First-principles data

## ZnCd₄SeTe₄ (010) in Cm, 4.5 Å thick layer
PBEsol results
IP: 5.44 eV

## Al5PSb4 in R3m, (11-20) surface, 8.5 Å film
HISS results
IP: 5.66 eV

## Na₂KP (010) in Pmmn, 6.4 Å thick layer
HSE06 results
IP: 2.93 eV

## Ca3SiO4Br2 in P-1, (110) surface, 8.8 Å film
rVV10 results
IP: 5.93 eV

## HfTiSnS6, sheet
HSE06 results
remark: doubtful
IP: 7.00 eV

## InCsBr₃ (010) in P1̄, 15.0 Å thick layer
PBEsol results
IP: 5.79 eV

## Zn₄HgS₂Te₃ (010) in Cm, 8.3 Å thick layer
HISS+SOC results
IP: 6.05 eV

## Ni₂ZrCaSb₂ (112̄0) in R3m, 8.7 Å thick layer
PBEsol results
IP: 3.78 eV

## Cu₂BeBr₄ (100) in I4̄2m, 14.0 Å thick layer
PBEsol results
IP: 5.65 eV

## alpha-TeVO₄ (001), 6.0 Å thick layer
r²SCAN+rVV10 results
IP: 5.19 eV

## CdMgS₂ (100) in Pna2₁, 3.5 Å thick layer
HSE06 results
IP: 6.74 eV

## CdCaPH (112̄0) in P6₃mc, 4.2 Å thick layer
r2SCAN results
IP: 4.87 eV